{"compound": "Bi2S3SbSc6", "space_group": "#12", "system": "-1.6% axial strain in the [010] direction", "method": "r2SCAN+D3(BJ)-ATM+SOC", "average DOS within approximately ±0.4 eV of the Fermi level [states/eV per atom]": 0.486, "strain-induced change in total energy [meV/atom]": 1.815, "stress along the uniaxial loading direction (positive for tension) [GPa]": -1.749}
{"compound": "MnO4W", "space_group": "#65", "lab value": "MnO4W (P2/c): ordered moment 4.42 μB (for Mn)", "method": "optB88-vdW", "average DOS within approximately ±0.4 eV of the Fermi level [states/eV per atom]": 0.433, "maximum site-projected spin moment [μB]": 3.683}
{"compound": "Rh9Ta2Zr", "space_group": "#164", "system": "-2% axial strain in the [11-20] direction", "method": "PBEsol", "average DOS within approximately ±0.4 eV of the Fermi level [states/eV per atom]": 0.674, "strain-induced change in total energy [meV/atom]": 8.187, "stress along the uniaxial loading direction (positive for tension) [GPa]": -9.219}
{"compound": "AuCuInY", "space_group": "#44", "method": "HSE12s", "average DOS within approximately ±0.4 eV of the Fermi level [states/eV per atom]": 0.298}
{"compound": "CrMoV2", "space_group": "#71", "method": "HSE03", "average DOS within approximately ±0.4 eV of the Fermi level [states/eV per atom]": 0.791}
{"compound": "SnTe8Ti2Zr", "space_group": "#12", "method": "vdW-DF3-opt1", "average DOS within approximately ±0.4 eV of the Fermi level [states/eV per atom]": 0.523}
{"compound": "Fe3Ta2V", "space_group": "#166", "method": "r2SCAN+SOC", "remark": "doubtful", "average DOS within approximately ±0.4 eV of the Fermi level [states/eV per atom]": 0.830, "maximum site-projected spin moment [μB]": 2.262, "max. abs. orbital moment on a single atom [μB]": 0.064}
{"compound": "AgCa6Cu3Mg2", "space_group": "#107", "method": "BEEF-vdW", "average DOS within approximately ±0.4 eV of the Fermi level [states/eV per atom]": 0.752, "Ca3MgAg2–Ca3MgCu2 mixing energy (P4/mmm endmembers as reference) [meV/atom]": 4.513}
{"compound": "Ga2Hf3Mo", "space_group": "#10", "method": "vdW-DF2", "average DOS within approximately ±0.4 eV of the Fermi level [states/eV per atom]": 0.435}
{"compound": "AgAu2Cu9", "space_group": "#164", "method": "HSE06", "average DOS within approximately ±0.4 eV of the Fermi level [states/eV per atom]": 0.205}
{"compound": "W2Ru2GeSi7", "space_group": "P4mm", "method": "r2SCAN+D3(BJ)-ATM", "average DOS within approximately ±0.4 eV of the Fermi level [states/eV per atom]": 0.358, "electron spin polarization in an energy window around E_F [%]": -16.80, "maximum site-projected spin moment [μB]": 0.159}
{"compound": "Rh10ScZr", "space_group": "#12", "system": "-2.25% axial strain in the [100] direction", "method": "optB88-vdW", "average DOS within approximately ±0.4 eV of the Fermi level [states/eV per atom]": 1.145}
{"compound": "Ag2AuCuGa8", "space_group": "#139", "method": "PBEsol", "average DOS within approximately ±0.4 eV of the Fermi level [states/eV per atom]": 0.305, "AgCuGa4–AgAuGa4 mixing energy (P4/mmm endmembers as reference) [meV/atom]": 0.451}
{"compound": "CoPtRuTa", "space_group": "#10", "method": "PBEsol", "average DOS within approximately ±0.4 eV of the Fermi level [states/eV per atom]": 0.773, "ω_max(Γ) of the simulation cell [cm^-1]": 251.8}
{"compound": "Pt3Si", "space_group": "#140", "method": "r2SCAN+SOC", "average DOS within approximately ±0.4 eV of the Fermi level [states/eV per atom]": 0.329}
{"compound": "Cu2SbSn", "space_group": "#187", "method": "HISS+SOC", "average DOS within approximately ±0.4 eV of the Fermi level [states/eV per atom]": 0.302}